formula; space group; case; functional; remark; result
amorphous Si3N4 film surface with NH2 and NH site densities of 4.3 and 4.3 nm⁻², respectively; -; reaction HCOOH → O2CH* + H* (by O-H scission, opening one of the surface's Si-N bonds), 1.16 nm² cell; ωB97M-V//r²SCAN+rVV10; "not checked against measurements; its edge-sharing tetrahedra may be unusually reactive; one patch of a glass that a learned potential made; the slab has a lower form"; ΔE, separated reactants → adsorbed products -0.91 eV
the gas-phase dissociation SiMeF2 → SiF2 + CH3; -; -; ωB97M-V//ωB97X-D3(BJ); not checked against measurements; ΔE_diss(0 K) 1.64 eV
bare (001) face of TiSi2 in the C54 structure versus a-SiO2 with an areal OH density of 4.1 nm⁻²; -; "initial uptake of tricarbonyl(trimethylenemethane)ruthenium after the inhibitor trimethoxy(propyl)silane (100 Pa; a full layer wherever it stays), precursor at 10 Pa"; transition-state theory on optB88-vdW//r²SCAN+rVV10 (no better than guessing on published processes); "r2SCAN+rVV10 missed its lab check on sticking probabilities; first steps on ideal surfaces, not a film's selectivity; one patch of a glass that a learned potential made; the limits are for a further step that takes 1 s or no time; the reference surface relaxed to a lower form; the slab has a lower form; this approach missed its lab check on selectivity; uptake on TiSi2(001) is rough"; "lower limit of log10 of the uptake rate on TiSi2(001) over that on SiO2 at 150 °C -0.5; lower limit of log10 of the uptake rate on TiSi2(001) over that on SiO2 at 250 °C 8.3; upper limit of lg(R_TiSi2(001)/R_SiO2) at T = 150 °C 4.1; upper limit of lg(R_TiSi2(001)/R_SiO2) at T = 250 °C 14.6"
Cu; Fm-3m; in hydrostatic tension; PBEsol; -; "stress under hydrostatic tension at 0.8% mean linear strain 3.76 GPa; stress under hydrostatic tension at 2% mean linear strain 8.54 GPa; stress under hydrostatic tension at 4% mean linear strain 14.6 GPa; stress under hydrostatic tension at 6% mean linear strain 18.8 GPa; stress under hydrostatic tension at 8% mean linear strain 21.5 GPa; stress under hydrostatic tension at 10% mean linear strain 23.1 GPa"
amorphous SiO2 with 4.1 OH per nm²; -; "HfI4 adsorbed on a full inhibitor layer of butylphosphonic acid (bound by BuPO3H2 + OH* → PC4H10O3* + H2O; 3.4 per nm²), 1.45 nm² cell"; rev-vdW-DF2//r²SCAN+rVV10; "not checked against measurements; one patch of a glass that a learned potential made; the slab has a lower form"; ΔE_ads for the molecularly adsorbed state (negative = stable) -1.22 eV
adsorption of F2 on Ta-terminated θ-TaN(0001) (bare); -; coverage 1.12 per nm², reacted: split into 2 × F (on Ta), 1 F-F bond opened; r²SCAN+rVV10; "this method missed its lab check; the surface is metastable, as it has a lower form"; adsorption energy of the reacted state relative to the gas-phase molecule (negative if exothermic) -10.59 eV
CH2CHCHC adsorbed on Ru(0001); -; -; rev-vdW-DF2; -; "adsorbate net charge from Bader charge analysis -0.64 e; adsorbate-induced work function change, one adsorbate per 1.02 nm² -0.56 eV; highest adsorbate normal-mode frequency (harmonic approximation) 3072 cm^-1"
gaseous Zn(CH2tBu)Cl; -; name: chloro(neopentyl)zinc; PBE0-D3(BJ)//ωB97X-D3(BJ); -; IE_v 9.76 eV
the reaction H2* + Cl* → HCl* + H* on Si-terminated ZrSi2(021) (axes c < a < b); -; -; rev-vdW-DF2; this method missed its lab check; activation barrier with respect to the separately adsorbed reactants 1.34 eV
ReY2C2; Pnma, #62; r2SCAN structure, axes b < a < c; HSE06; -; "ρ₀λ product along a (constant mean free path approximation) 19.8 ×10⁻¹⁶ Ω m²; resistivity–mean free path product for transport along b, constant-λ approximation 26.4 ×10⁻¹⁶ Ω m²; product of bulk resistivity and electron mean free path for current along c, with constant mean free path 43.3 ×10⁻¹⁶ Ω m²; resistivity-mean free path product ρλ in the constant-λ approximation (from the orientationally averaged conductivity) 26.9 ×10⁻¹⁶ Ω m²"
gaseous Nb(NH2)3; -; name: triamidoniobium; PBE0-D3(BJ)//ωB97X-D3(BJ); the singlet is spin-contaminated, so the true gap may differ much; electronic energy of the singlet state with respect to the triplet state 0.26 eV
Ne–Ba pair (neutral atoms, isolated); -; lowest electronic state found, relative to the separate atoms; scalar-relativistic LDA; not checked against measurements; "pair potential V(r) at r = 0.6 Å 615.4 eV; pair potential V(r) at r = 0.7 Å 379.7 eV; pair potential V(r) at r = 0.8 Å 232.1 eV; pair potential V(r) at r = 0.9 Å 143.0 eV; pair potential V(r) at r = 1 Å 90.35 eV; pair potential V(r) at r = 1.1 Å 59.05 eV"
the gas-phase reaction WCp2H2 + HF → WCpH2F + CpH; -; -; ωB97M(2)//PBE0-D3(BJ); "not checked against measurements; the barrier from the reactants' complex may be much higher"; one-step enthalpic barrier at 298 K, measured from the isolated reactants 156.5 kJ mol⁻¹
HfZrO4; P-1; Sb on Zr's site, an ordered alloy; r²SCAN; -; "d_min(Sb–O), q = +1 1.99 Å; off-center distance of the Sb dopant, charge state +1 0.08 Å; d_min(Sb–O), q = -1 2.06 Å; off-center distance of the Sb dopant, charge state -1 0.15 Å"
an O vacancy with added N near the interface of amorphous Al2O3 on amorphous InGaZn4O7; -; 0.1 Å into the amorphous Al2O3 from interface 1; TASK; "one site in one model; the glass itself may hold the carrier; the same calculation in HSE06 missed its lab check"; trap energy E_T − E_V for the +1/-1 transition, with respect to the a-InGaZn4O7 valence band 0.65 eV
monoclinic HfO2; P21/c, #14; Ru_i defect, net spin 1 μB at charge +3 and 2 μB at charge +2; HISS; "the spin is unsure; this method missed its lab check"; "triple donor level (+3/+2) above E_v 2.26 eV; triple donor level (+3/+2) below E_c 4.32 eV"